Formula	Space group	Case	Method	Energy difference ΔE with respect to the unstrained lattice [meV atom⁻¹]	Uniaxial stress (tension positive) [GPa]
SrCaZrTiO6	No. 112	+2% axial strain in the [001] direction	rigid-ion Morse (force field)	4.651	5.668